AuZn15 (space group P-6m2), 197Au Mössbauer spectrum
functional: DFT-r2SCAN
quadrupole splitting (Au): 0.34 mm/s
field gradient Vzz (Au): 3.25 ×10²¹ V/m²
field gradient's asymmetry (Au): 0.00

Fe2IrPt5 (space group Pbam, #55), 193Ir Mössbauer effect
functional: DFT-r2SCAN
quadrupole splitting (Ir): -0.91 mm/s
field gradient Vzz (Ir): -5.84 ×10²¹ V/m²
field gradient's asymmetry (Ir): 0.20

LaY (space group P63/mmc)
functional: DFT-r2SCAN
magnetic moment: 0.00 μB per atom

V2FeSi (space group Ama2, #40)
functional: r2SCAN+SOC
magnetic anisotropy constant: 0.073 MJ/m³
magnetic anisotropy energy: 0.022 meV per magnetic atom

SrCa8As6 (space group R-3), Mn on Ca's site, site 18f at 0.0 0.34 0.78, in the growth that favours it most
functional: r2SCAN+rVV10 with HSE06 band edges
remark: further charges may be stable
formation energy with Fermi level in mid gap: 0.58 eV

SrMgAu2Si (space group I-4m2, #119), 197Au Mössbauer effect
functional: DFT-r2SCAN
quadrupole splitting (Au): 3.12 mm/s
field gradient Vzz (Au): 28.8 ×10²¹ V/m²
field gradient's asymmetry (Au): 0.35

TaPt3Zn2 (space group P4/mmm, #123)
functional: DFT-r2SCAN
field gradient Vzz (Ta): 0.67 ×10²¹ V/m²
quadrupole coupling size (Ta): 51.0 MHz
highest NQR line (Ta): 10.9 MHz

51R-SiC (space group R3m, #160), mobile electrons
functional: HSE06+SOC
highest power factor over relaxation time (300 K): 12 ×10¹⁰ W/(m K² s)
highest power factor over relaxation time (600 K): 34 ×10¹⁰ W/(m K² s)
highest power factor over relaxation time (900 K): 57 ×10¹⁰ W/(m K² s)

FrUS2 (space group P63/mmc, #194)
functional: r2SCAN+rVV10
site moments (U): 2.55 μB

LiSrBi (space group Pnma, #62)
functional: HSE06+SOC
undoped Seebeck coefficient with scattering by density of states (300 K): 743 μV/K
undoped Seebeck coefficient with scattering by density of states (600 K): 378 μV/K
undoped Seebeck coefficient with scattering by density of states (900 K): 264 μV/K

ScPt4In3 (space group I4/mmm, #139)
functional: DFT-r2SCAN
field gradient Vzz (Pt): 0.84 ×10²¹ V/m²
field gradient's asymmetry (Pt): 0.37

KNp2Se6 (space group Immm, #71)
functional: DFT-HSE06
calculated band gap: 0.25 eV

BiSbOS2 (space group P4/nmm, #129)
functional: r2SCAN shifted to the HSE06 gap+SOC
refractive index at 589 nm: 3.06

SrYAgS3 (space group C2/m)
functional: HSE06+SOC
undoped Seebeck coefficient (best conducting, 900 K): -66 μV/K

PtSi2 (space group Cmce)
functional: DFT-r2SCAN
field gradient Vzz (Pt): 4.16 ×10²¹ V/m²
field gradient's asymmetry (Pt): 0.46

Cs2RbZnF6 (space group Fm-3m, #225)
functional: DFT-HSE06
calculated band gap: 0.83 eV